| crystal | space group | theory | V/N [A^3/atom] |
|---|---|---|---|
| MgSn3 | P63/mmc | r²SCAN | 25.5 |